DFT results

* Pt3Ta [#221]: DFT-HSE06 electronic density of states near the Fermi level (within about 0.2 eV) 0.893 states/eV per atom, avg. Fermi velocity v_F 3.553 10⁵ m/s
* Zn3Si2GeP6 [#5]: DFT-PBEsol formation enthalpy -0.25 eV/atom
* Ti5Se4 [#87], external pressure of 2.5 GPa: HSE12 calculated E_gap 0.00 eV
* NaCl-type ZnTe: SCAN electronic density of states near the Fermi level (within about 0.2 eV) 0.483 states/eV per atom, avg. Fermi velocity v_F 6.567 10⁵ m/s
* VZnCu2S4 [#121], in the unit cell of Cu2ZnSnS4: DFT-HSE06 magnetic moment 0.12 μB/atom
* Ga3Fe [#136], +0.75% uniaxial strain parallel to [100]: DFT-r2SCAN hole eff. mass (directional harmonic avg.) 1.530 m_0, E_strained − E_unstrained 0.418 meV per atom, uniaxial stress (tension positive) 1.308 GPa
* SnPbGe4Si10 [Amm2], +0.75% biaxial strain in the (010) plane: PET-OMAD-S (machine-learned potential) E_strained − E_unstrained 1.041 meV per atom, direction-averaged in-plane stress σ_ip (positive for tension) 1.036 GPa
* NiZr4Si4 [#12]: HSE12s calculated E_gap 0.00 eV
* MnScH5 [#15]: HISS (remark: doubtful: the run may have ended in a false, metastable or unconverged electronic or spin state) calculated E_gap 0.00 eV
* Ca3SeTe2 [P-3m1]: AM05 hole eff. mass (directional harmonic avg.) 0.339 m_0, arithmetic mean of the Voigt and Reuss shear moduli 27.27 GPa, aggregate Young's modulus Y (VRH) 67.25 GPa, C11 75.80 GPa, C12 21.94 GPa
* Ga2PtLa [#65], -4.5% (010) biaxial strain: PET-OMat-S (machine-learned potential) E_strained − E_unstrained 39.09 meV per atom, direction-averaged in-plane stress σ_ip (positive for tension) -5.330 GPa
* Y2CoCu [P4/mmm]: DFT-r2SCAN (remark: not the ground state) longitudinal sound velocity v_l (polycrystalline) 4.548 km s⁻¹, polycrystalline transverse sound velocity 2.548 km s⁻¹, Θ_D (elastic) 309.9 K
* Ni6Pd2Fe [#12]: DFT-PBEsol calculated E_gap 0.00 eV
* Au2AgCsSe2 [#12], C2/m chemical order, 33% hetero-pairs: SevenNet-l3i5 (machine-learned potential) formation enthalpy -0.49 eV/atom
* RhB2 [#59]: TPSS (remark: doubtful: it includes the strain energy of another functional's geometry) formation enthalpy -0.08 eV/atom
* CuBa2LiO4 [#123], in the unit cell of LiSr2CuO4: MACE-MPA-0 (machine-learned potential) C44 73.48 GPa, ν_H 0.304, longitudinal sound velocity v_l (polycrystalline) 5.927 km s⁻¹, polycrystalline transverse sound velocity 3.146 km s⁻¹, Θ_D (elastic) 437.7 K
* C6H10Cl4N4Sn [#2]: DFT (LDA) (remark: doubtful: it includes the strain energy of another functional's geometry) formation enthalpy -0.38 eV/atom
* Ni2RuSi4 [#166]: DFT-PBEsol volume per atom 13.2 A^3/atom
* AuMgSb [#216], +2% (001) biaxial strain: r2SCAN+D3(BJ) calculated E_gap 0.00 eV
* AlRuTi4C2 [#187]: DFT-PBEsol electronic density of states near the Fermi level (within about 0.2 eV) 0.647 states/eV per atom
* MnNi3Co2 [Amm2]: DFT-PBEsol formation enthalpy 0.03 eV/atom
* Co2Ti2SiGe [#6], Pm chemical order, 42% hetero-pairs: DFT-r2SCAN formation enthalpy -0.67 eV/atom
* GaLaBi2O6 [#146]: DFT-r2SCAN energy at which optical absorption first reaches 10 per micrometre 3.544 eV, reflectivity R(λ = 589 nm) 18.37 %, 589 nm refractive index 2.500, extinction coefficient κ (λ = 589 nm) 0.000, 193 nm refractive index 2.205, extinction coefficient κ (λ = 193 nm) 1.516
* Co4CaSrC4 [#97]: DFT-HSE06 calculated E_gap 0.00 eV